compound, case, method, remark, result
Ga vacancy with extra H near the interface of a-Al2O3 deposited on a-InGaZnO4, "within non-crystalline InGaZnO4, 2.2 Å from interface no. 1", DFT (r2SCAN), one site in one model; includes a wider rearrangement of the stack; the passivant doesn't stay bonded at the defect; not checked against measurements, binding energy (positive if bound) relative to a free H atom (charge 0 before and after) 4.65 eV
N on O's site with added H near the interface of amorphous SiO2 on amorphous InGaZnO4 (model 2), 1.5 Å into the amorphous InGaZnO4 from interface 1, DFT (r2SCAN), one site in one model; an unsure charge correction; the passivant doesn't stay bonded at the defect; includes a wider rearrangement of the stack; its depth differs with its charge; not checked against measurements, binding energy (positive if bound) relative to a free H atom (charge +3 before and after) 4.78 eV
nitrogen on the oxygen site with added hydrogen near the interface of a-HfO2 on a-InGaZn4O7, "within non-crystalline InGaZn4O7, 0.5 Å from interface no. 1", hybrid DFT (HSE06), one site in one model; its depth differs with its charge; the passivant doesn't stay bonded at the defect; not checked against measurements, binding energy (positive if bound) relative to a free H atom (charge +2 before and after) 4.24 eV
P on Si's site with added H near the interface of SiO2 on Si(001), 3.7 Å into the Si from interface 1, DFT (r2SCAN), one site in one model; its depth differs with its charge; not checked against measurements, binding energy (positive if bound) relative to a free H atom (charge +1 before and after) 1.16 eV; binding energy (positive if bound) relative to a free H atom (Fermi level at the VBM of Si) 1.16 eV
near-interface Ti_In after H addition in a stack of amorphous Al2O3 on (001)-oriented bixbyite In2O3, "3.7 Å deep in bixbyite-phase In2O3, relative to interface 1", hybrid DFT (HSE06), one site in one model; not checked against measurements, binding energy (positive if bound) relative to a free H atom (charge +1 before and after) 1.67 eV; binding energy (positive if bound) relative to a free H atom (Fermi level at the VBM of bixbyite In2O3) 4.65 eV; binding energy (positive if bound) relative to a free H atom (Fermi level at mid-gap of bixbyite In2O3) 3.35 eV; binding energy (positive if bound) relative to a free H atom (Fermi level at the CBM of bixbyite In2O3) 2.05 eV
Si vacancy with added H near the interface of SiO2 on the polar faces of 4H-SiC, "4H-SiC(0001) Si-face/SiO2, interface no. 1, 3.2 Å on the semiconductor side", hybrid DFT (HSE06), one site in one model; the defect moves or rebonds away from this site; not checked against measurements, binding energy (positive if bound) relative to a free H atom (charge +2 before and after) 2.23 eV; binding energy (positive if bound) relative to a free H atom (charge +1 before and after) 3.44 eV; binding energy (positive if bound) relative to a free H atom (Fermi level at mid-gap of 4H-SiC) 3.63 eV
an O vacancy with added H near the interface of amorphous Al2O3 on amorphous InGaZn4O7, 6.4 Å into the amorphous InGaZn4O7 from interface 1, hybrid DFT (HSE06), one site in one model; a lower structure may be missing; the passivant doesn't stay bonded at the defect; includes a wider rearrangement of the stack; not checked against measurements, binding energy (positive if bound) relative to a free H atom (charge +2 before and after) 2.97 eV; binding energy (positive if bound) relative to a free H atom (Fermi level at the VBM of amorphous InGaZn4O7) 5.35 eV; binding energy (positive if bound) relative to a free H atom (Fermi level at mid-gap of amorphous InGaZn4O7) 4.12 eV